Calculated properties

Cs2Pm2ZrS6 [C2/m] | HSE06 (remark: 4f levels left out) | computed minimum vertical gap between the valence and conduction bands 3.01 eV
C7H6AgF3N2O2 [P-1] | HSE06 | computed minimum vertical gap between the valence and conduction bands 4.19 eV | computed fundamental gap including spin–orbit effects 4.06 eV
BaAgZrF7 [Pnma] | HSE06 | computed minimum vertical gap between the valence and conduction bands 5.60 eV | computed fundamental gap including spin–orbit effects 5.47 eV | computed SOC-corrected minimum direct gap 5.47 eV
C4H14Cl4N2Pd [P2_1/c] | HSE06 | computed minimum vertical gap between the valence and conduction bands 2.93 eV | computed fundamental gap including spin–orbit effects 2.86 eV
GdDyH2Br4 [P-6m2] | HSE06 (remark: 4f levels left out) | computed minimum vertical gap between the valence and conduction bands 4.60 eV
RbTl2ScF6 [P2_1/c] | HSE06 | computed minimum vertical gap between the valence and conduction bands 5.74 eV | computed fundamental gap including spin–orbit effects 5.54 eV | computed SOC-corrected minimum direct gap 5.54 eV
KTaCl6 [C2/c] | HSE06 | computed minimum vertical gap between the valence and conduction bands 3.89 eV | computed fundamental gap including spin–orbit effects 3.79 eV | computed SOC-corrected minimum direct gap 3.83 eV
Na3Tm3ZrS8 [R-3m] | HSE06 (remark: 4f levels left out) | computed minimum vertical gap between the valence and conduction bands 2.75 eV
Ba2MgAs2 [P2_1/c] | r²SCAN+rVV10 | computed minimum vertical gap between the valence and conduction bands 1.76 eV
Rb3ThPu2S6 [C2/m] | HSE06 | computed minimum vertical gap between the valence and conduction bands 0.37 eV
GdDyS2Cl2 [Pmm2] | HSE06 (remark: 4f levels left out) | computed minimum vertical gap between the valence and conduction bands 3.79 eV
C10H6N2O4 [C2/c] | HSE06 | computed minimum vertical gap between the valence and conduction bands 3.43 eV | computed fundamental gap including spin–orbit effects 3.42 eV